DFT results

[DFT (PBE)] BC8 C: calculated density = 3.557 g/cm³, mean nearest-neighbour distance = 1.456 Å, unit-cell edge length a = 4.477 Å, average distance from the C site to its 4 nearest neighbors = 1.587 Å; vs experimental value: C (phase not stated): density = 2.27 g/cm³
[DFT (PBE)] Ca3Zn2O5 (R-3m): calculated density = 4.451 g/cm³, mean nearest-neighbour distance = 2.289 Å, unit-cell edge length a = 3.301 Å, lattice constant c = 39.27 Å, average distance from the Ca site to its 6 nearest neighbors = 2.361 Å
[DFT (PBE)] WSO6 (P4mm): calculated density = 5.110 g/cm³, mean nearest-neighbour distance = 1.611 Å, unit-cell edge length a = 4.872 Å, lattice constant c = 4.270 Å, average distance from the S site to its 3 nearest neighbors = 1.566 Å
[DFT (PBEsol)] HfVSe4 (Pc): calculated density = 7.028 g/cm³, mean nearest-neighbour distance = 2.446 Å, unit-cell edge length a = 6.263 Å, lattice parameter b = 6.253 Å, lattice constant c = 6.606 Å, interaxial angle β in the conventional cell = 95.16 °
[DFT (PBEsol)] BaSrHfTiO6 (P4/nmm): calculated density = 6.894 g/cm³, mean nearest-neighbour distance = 2.147 Å, unit-cell edge length a = 5.729 Å, lattice constant c = 8.032 Å, average distance from the Ti site to its 6 nearest neighbors = 1.991 Å
[DFT-LDA] Ag2S (Fm-3m): calculated density = 7.550 g/cm³, mean nearest-neighbour distance = 2.606 Å, unit-cell edge length a = 6.019 Å, average distance from the Ag site to its 4 nearest neighbors = 2.606 Å; vs experimental value: density = 6.68 g/cm³ (high-argentite, I, cubic, 873 K, X-ray density), a = 6.269 Å (high argentite, cubic)
[DFT (PBEsol)] Ta4C3 (R3m): calculated density = 14.85 g/cm³, mean nearest-neighbour distance = 2.185 Å, unit-cell edge length a = 3.105 Å, lattice constant c = 30.51 Å, average distance from the Ta site to its first coordination shell = 2.204 Å
[r2SCAN meta-GGA] MgNiO2 (C2/m) (remark: not the ground state): calculated density = 5.226 g/cm³, mean nearest-neighbour distance = 2.085 Å, unit-cell edge length a = 5.142 Å, lattice parameter b = 2.970 Å, lattice constant c = 5.083 Å, interaxial angle β in the conventional cell = 109.7 °